compound  space group  functional  result
2H-barium nickelate  -  r²SCAN+rVV10  calculated band gap 1.6 eV
Be(HF2)F  I2_12_12_1  PBE  calculated band gap 7.9 eV
CsSrF3  Pm-3m  r²SCAN0  mean atomic volume 21 A^3/atom
MgTi2Rh4Pd5  P4/mmm  r2SCAN  formation energy from the elements -0.6 eV per atom